Simulation summary

When C7H11NO4 [P21] (at 1 GPa) is calculated with DD-r²SCANH, the calculated bandgap is 8.43 eV.
We ran r²SCAN+rVV10 on Co2Pt2Cu3 [I4mm] and found that its calculated bandgap is 0.00 eV.
When In3AuO6 [P-1] (at 2 GPa) is calculated with GGA-PBEsol, the calculated bandgap is 1.10 eV.
When Ca2MnI6 [P-31m] (at 1 GPa) is calculated with HSE, the calculated bandgap is 3.93 eV.